First-principles data

Calculations on a polar o-phase (Pca21) Hf0.5Zr0.5O2 (111) layer between two grounded Ir (111) contacts (6 cation planes thick, ordered alloy, fcc Ir strained to fit the film, abrupt single-domain model, polarization counted from cubic fluorite, with 1/2 O removed and 1/2 N added for each outermost cation at its top interface, polarized toward the top interface) with LDA on r2SCAN+rVV10 geometries (remark: the same calculation in HSE06 missed its lab check) yield a Φn (P pointing away from the interface) of 1.74 eV, an electron barrier height for polarization directed toward the interface of 1.44 eV, a p-type Schottky barrier with polarisation pointing away from the interface of 2.22 eV and a p-type Schottky barrier with polarisation pointing towards the interface of 2.52 eV.
With optB88-vdW//rev-vdW-DF2, we obtain for the reaction CCHCHCHCO* → CCHCHCHC* + O* on Ir(100) (remark: the same calculation in rev-vdW-DF2 missed its lab check) an ETS − EIS, with the adsorbed reactant as initial state of 0.58 eV.
With CCSD(T)//ωB97X-D3(BJ), we obtain for gaseous ZnMe2(NCMe) (name: (acetonitrile)dimethylzinc) (remark: not checked against measurements) a vertical ionization energy of 8.57 eV and an IP_ad of 7.59 eV.
Calculations on the aqueous conversion of [TiO(C2H6O2)(H2O)3]²⁺ (distorted octahedral, singlet, ligand bound by 2 alcohol OH, protonated at coordinated alcohol O ×2) to [Ti(C2H5O2)(OH)(H2O)3]²⁺ (octahedral, singlet, ligand bound by 1 alcohol O and 1 alcohol OH, protonated at coordinated alcohol O) (balanced by liquid water; ligand, in any protonation state: ethylene glycol) with r2SCAN-D4/SMD//B3LYP-D4 with no outer waters (remark: not checked against measurements) yield a Gibbs energy change under standard-state conditions at 25 °C of -13.6 kJ/mol.